DFT results

- magnesium aluminium oxide (MgAl2O4) [Fd-3m], spinel structure, shear on (111) along [-1-12], other stresses relaxed: r²SCAN (remark: past the first instability in r2SCAN) elastic strain energy per atom at a shear strain of 24.5% 151.6 meV atom⁻¹, elastic strain energy per atom at a shear strain of 28% 193.0 meV atom⁻¹, elastic strain energy per atom at a shear strain of 31.5% 235.0 meV atom⁻¹, elastic strain energy per atom at a shear strain of 35% 275.8 meV atom⁻¹
- metallic silver (Ag) [Fm-3m], tensile loading in the [211] direction, uniaxial stress state: r²SCAN stored elastic energy at 1% elongation 0.4 meV atom⁻¹, stored elastic energy at 2.5% elongation 2.5 meV atom⁻¹, stored elastic energy at 5% elongation 9.8 meV atom⁻¹, stored elastic energy at 7.5% elongation 21.0 meV atom⁻¹
- gallium(III) antimonide (GaSb) [F-43m], compressed along the [111] axis, cell otherwise free to relax: r²SCAN energy increase ΔE over the unstrained state at 12% compressive strain 138.1 meV atom⁻¹, energy increase ΔE over the unstrained state at 14% compressive strain 187.1 meV atom⁻¹
- ScN [Fm-3m], in tension along [111], other stresses relaxed: r²SCAN stored elastic energy at 1% elongation 1.4 meV atom⁻¹, stored elastic energy at 2.5% elongation 9.2 meV atom⁻¹, stored elastic energy at 5% elongation 36.7 meV atom⁻¹, stored elastic energy at 7.5% elongation 81.9 meV atom⁻¹